DFT results

We ran vdW-DF2 on SiH2Cl2 on the bare palladium (111) surface (coverage 0.95 per nm², reacted: split into SiCl2 (on Pd) and 2 × H (on Pd), 2 Si-H bonds opened) and found that its shortest Si(adsorbate)-Pd(surface) bond length is 2.31 Å.